HSE06 hybrid DFT gives In2Al5As4P3 [#160] a computed band gap of 1.58 eV.

DFT-LDA gives Ru2Ni [#189] an enthalpy of formation of 0.12 eV atom⁻¹.

PET-OMat-S (machine-learned potential) predicts that Ca4PCl5 [#12] has a G_H of 13.48 GPa, a VRH Young's modulus of 33.52 GPa, a ν_VRH of 0.243, a v_L (polycrystal) of 4.287 km s⁻¹, a transverse wave speed c_T in a polycrystalline solid of 2.497 km s⁻¹ and an elastic-constant Debye temperature T_D of 270.6 K.

r2SCAN meta-GGA gives Mg3HfZr5N3 [Cm] an enthalpy of formation of -0.97 eV atom⁻¹.